{"formula": "amorphous In-Ga-Zn oxide (In:Ga:Zn = 4:1:1)", "case": "In atom (bonded to 6 O; 3.80 Å from the defect) at an O vacancy with one H 2.9 Å away (charge -1; as H on metal; the missing O was bonded to 3 In and 1 Zn; the metals nearest to the vacant site are In at 1.9 Å, In at 2.1 Å, Zn at 2.2 Å, In at 2.2 Å and In at 3.6 Å)", "xc": "r2SCAN", "remark": "not checked against measurements; a learned potential made the glass; it may ionize in a larger cell; metals trap two of the electrons, and in HSE06 such forms are almost never as stable as charge +1; without the cell's charged background, about 0.2 eV higher per unit of positive charge; with the core hole its sign may differ", "initial-state In 1s core-level binding energy shift relative to the In average in the defect-free film [eV]": -0.40, "initial-state In 1s core-level binding energy shift relative to the same atom in the defect-free structure [eV]": -0.54}
{"formula": "amorphous InZnO_x (In/Zn = 1/2)", "case": "In atom (bonded to 5 O; 2.64 Å from the defect) at an O vacancy holding two H (charge +2; as one H on metal and a hydroxyl; the missing O was bonded to 2 In and 2 Zn; nearest metals Zn at 1.9 Å, In at 2.4 Å, Zn at 2.7 Å, In at 2.7 Å and Zn at 3.1 Å)", "xc": "r2SCAN", "remark": "not checked against measurements; a learned potential made the glass; without the cell's charged background, about 0.2 eV higher per unit of positive charge; with the core hole its sign may differ", "initial-state In 1s core-level binding energy shift relative to the In average in the defect-free film [eV]": 0.38, "initial-state In 1s core-level binding energy shift relative to the same atom in the defect-free structure [eV]": 0.25}
{"formula": "amorphous mixed oxide of indium, gallium and zinc in the atomic proportions 3:2:1", "case": "In atom (neighbours O at 2.04, 2.06, 2.20, 2.24 and 2.33 Å; nearest metal In at 2.95 Å), quenched sample no. 8, free of defects", "xc": "r2SCAN", "remark": "not checked against measurements; a learned potential made the glass", "initial-state In 1s core-level binding energy shift relative to the In average in the defect-free film [eV]": -0.04}
{"formula": "amorphous InZnO_x (In/Zn = 2/1)", "case": "In atom (bonded to 6 O; 3.48 Å from the defect) at interstitial H (charge +1; as a hydroxyl; nearest metals In at 2.6 Å, In at 2.6 Å, In at 2.9 Å, In at 3.4 Å and In at 3.5 Å)", "xc": "r2SCAN", "remark": "not checked against measurements; a learned potential made the glass; without the cell's charged background, about 0.2 eV higher per unit of positive charge; with the core hole its sign may differ", "initial-state In 1s core-level binding energy shift relative to the In average in the defect-free film [eV]": -0.29, "initial-state In 1s core-level binding energy shift relative to the same atom in the defect-free structure [eV]": -0.07}